First-principles data

a free-standing (100) slab of tetragonal (P42/nmc) Hf₀.₅Zr₀.₅O₂ with 8 cation layers (5 H₂O adsorbed on each side of the slab per 37 Å² cell, Hf and Zr on alternating planes, indexed to a 3.6 × 3.6 × 5.2 Å bulk cell) was studied in r2SCAN+rVV10 (remark: not checked against measurements; it may have no barrier to the lower form; some molecules are loosely bound and turn easily; sensitive to the arrangement of H; only metastable), where its magnitude of the difference between its faces' vacuum levels equals 0.02 eV.

Within HSE06 on r2SCAN+rVV10 geometries, a free-standing (001) film of 6 cation layers cut from monoclinic (P21/c) ZrO2 (with 3 H2O taken up on each face per 27 Å² cell) (remark: not checked against measurements; sensitive to the arrangement of H) is found to have a magnitude of the difference between its faces' vacuum levels of 0.00 eV and a change in ionisation energy from the bare film (from the bulk band edge, mean of both faces) of -1.52 eV.

a vacuum-separated HfO₂ (100) slab containing 7 cation planes and constructed from the antipolar orthorhombic structure (space group Pbca) (indexed with a = 10.0 Å, b = 5.2 Å, c = 5.0 Å, no adsorbates) was studied in r2SCAN+rVV10 (remark: not checked against measurements), where its magnitude of the difference between its faces' vacuum levels equals 0.18 eV.

Within HSE06 on r2SCAN+rVV10 geometries, a free-standing (11-20) film of 8 cation layers cut from hexagonal (P-3m1) La2O3 (indexed on a 3.9 × 3.9 × 6.1 Å cell, with 2 H2O taken up on each face per 41 Å² cell) (remark: not checked against measurements; sensitive to the arrangement of H) is found to have a magnitude of the difference between its faces' vacuum levels of 0.01 eV and a change in ionisation energy from the bare film (from the bulk band edge, mean of both faces) of 0.57 eV.

Within r2SCAN on r2SCAN+rVV10 geometries, the 8-cation-layer free-standing (100) slab of NaCl-type ZnO (Fm-3m) (2×2 slab model with a 36 Å² cross section, 4 H₂O added to each of its two faces) (remark: not checked against measurements; sensitive to the arrangement of H) is found to have a magnitude of the difference between its faces' vacuum levels of 0.01 eV.